Computed values

With SevenNet-l3i5 (machine-learned potential), we obtain for WRuGeSi3 [#99] (remark: without LO-TO splitting) a highest-frequency Γ mode without LO–TO splitting of 540 cm^-1.
Calculations on LaAgOTe [#156] with PBE yield an E_f of -1.49 eV/atom.